Computed values

1. CrTlC2O6 [R-3, no. 148], neutral missing C atom, 30-atom cell, from the pure elements: r²SCAN+rVV10 formation energy 5.7 eV
2. Ni-Pt-Al compound Ni7PtAl4 [Pm, no. 6]: EAM (force field) (remark: doubtful: it relaxed to a cell whose proportions differ from the given one's by over 8%) shear modulus (Hill average) 31.50 GPa, Young's modulus (Hill average) 85.73 GPa, highest zone-centre vibration of the computed cell 322.6 cm⁻¹, energy of mixing from Ni2Al and Pt2Al in the Pnma structure -15.28 meV/atom, Poisson's ratio (Hill average) 0.361, longitudinal speed of sound in a polycrystal 4.340 km/s
3. Co3Pt [I4/mmm], (100) surface, 9.0 Å film: HSEsol (remark: doubtful: the cells may be in different spin or electronic states, so their differences needn't come from the stated change) net magnetic moment 1.6 μB/atom
4. KSmPdO3 (potassium samarium palladium oxide) [C2/m, no. 12], (100)-oriented surface, 6.3 Å film: r²SCAN (remark: doubtful: the cell isn't fully relaxed) ionization energy 3.2 eV
5. copper(III) oxide [Fdd2, no. 43]: HSE06 lattice constant a 9.547 Å, lattice constant b 11.67 Å, lattice constant c 3.587 Å, density 5.821 g/cm³, mean distance to the nearest neighbour 1.799 Å, shortest distance between two atoms 1.780 Å
6. LiMgH3 (lithium magnesium hydride) [R-3, no. 148]: GGA-PBEsol bulk modulus 38 GPa
7. Sn5Se6 (tin selenide) [C2/m, no. 12], (010)-oriented surface, 6.1 Å film: HSE06 (remark: doubtful: it includes the strain energy of another functional's geometry) surface energy 0.5 J/m2
8. Al6PAsSb4 [P1], neutral Sb-on-As antisite, 48-atom cell, from the pure elements: LDA (remark: doubtful: it includes the strain energy of another functional's geometry) formation energy 0.5 eV